DFT results

| Formula | Case | Functional | Remark | Result |
|---|---|---|---|---|
| glassy (In2O3)0.625(HfO2)0.333(Ga2O3)0.042 | - | r2SCAN+rVV10 | a learned potential made the glass | density 7.39 g/cc |
| melt-quenched amorphous Fe64Ni18Ta8B10 (at.%) | - | DFT (r2SCAN) | a learned potential made the glass | density 8.87 g/cc |
| glassy 62.5Al2O3·37.5P2O5 | - | r2SCAN+rVV10 | a learned potential made the glass; this method failed its lab check; its conductivities tend to be low | Allen-Feldman thermal conductivity at 100 K 0.428 W/m-K; Allen-Feldman thermal conductivity at 150 K 0.609 W/m-K; Allen-Feldman thermal conductivity at 200 K 0.742 W/m-K; Allen-Feldman thermal conductivity at 250 K 0.839 W/m-K; Allen-Feldman thermal conductivity at 400 K 1.01 W/m-K; Allen-Feldman thermal conductivity at 500 K 1.07 W/m-K |
| glassy Al25Hf12.5O62.5 (at.%) | In replacing Hf, arithmetic mean over sites | hybrid DFT (HSE06) | this method failed its lab check; a learned potential made the glass | transition level ε(-1/-3) measured from the VBM 4.74 eV; transition level ε(-1/-3) measured down from the CBM 0.99 eV |
| glassy Sb41Se59 (at.%) | - | r2SCAN+rVV10 | a learned potential made the glass | vibrational specific heat (harmonic, T = 500 K) 0.255 J/g·K; vibrational specific heat (harmonic, T = 600 K) 0.256 J/g·K |
| melt-quenched amorphous Mo52Ta26Si22 (at.%) | - | DFT (r2SCAN) | a learned potential made the glass; not converged | Seebeck coefficient α (T = 300 K) 0.4 uV/K |
| glassy (Al2O3)0.389(MgO)0.458(TiO2)0.153 | - | r2SCAN+rVV10 | a learned potential made the glass | density 3.150 g/cc; Young's modulus E 130.279 GPa; mean coordination of the cations 4.693; bond length averaged over all bonds 1.893 angstrom; formation energy per atom (E_form) -3.150 eV per atom |
| amorphous HfSiO4 | Si on Hf's site, mean over sites | hybrid DFT (HSE06) | this method failed its lab check; a learned potential made the glass; only 2 of 6 sites gave a value | effective Hubbard U in charge state -1 -1.23 eV |